We ran PBEsol + Boltzmann transport with a constant relaxation time on SnNb3S6 [P6322] (r2SCAN structure) (remark: the same calculation in r2SCAN missed its lab check on Hall coefficients for a constant mean free path; so anisotropic that a polycrystal's value can lie far from the mean) and found that its ordinary weak-field Hall coefficient at 295 K (negative if electron-like) (field along a) is 4.72 ×10⁻¹⁰ m³/C, its ordinary weak-field Hall coefficient at 295 K (negative if electron-like) (field along c) is 14.2 ×10⁻¹⁰ m³/C and its ordinary weak-field Hall coefficient at 295 K (negative if electron-like) (averaged over directions) is 7.89 ×10⁻¹⁰ m³/C. We ran HSE06 on C on O's site in monoclinic HfO2 [P21/c] (on the O site with 4 Hf neighbours at a mean 2.20 Å, net spin 0 μB at charge 0 and 1 μB at charge -1) (remark: one charge is never the lowest (negative U)) and found that its transition level above valence band (0/-1) is 2.88 eV and its transition level below conduction band (0/-1) is 2.84 eV. When the vapor-phase conversion of MoO2Br2 and SiH2Cl2 into MoH(O)2Br and SiHBrCl2 by exchange of ligands is calculated with transition-state theory with Eckart tunneling on PW6B95-D3(BJ)//ωB97X-D3(BJ) (remark: not checked against measurements), the log10 of the rate constant in cm³ molecule⁻¹ s⁻¹ (100 °C, high-pressure limit) is -29.4, the log10 of the rate constant in cm³ molecule⁻¹ s⁻¹ (200 °C, high-pressure limit) is -26.4, the log10 of the rate constant in cm³ molecule⁻¹ s⁻¹ (300 °C, high-pressure limit) is -24.4 and the log10 of the rate constant in cm³ molecule⁻¹ s⁻¹ (400 °C, high-pressure limit) is -23.0. When H loss from CH3CH* to give CH2CH* and H* on the Si-terminated (210) facet of TiSi (axis convention b < c < a) is calculated with optB88-vdW//rev-vdW-DF2 (remark: the same calculation in rev-vdW-DF2 missed its lab check), the activation barrier from the adsorbed reactant is 0.66 eV.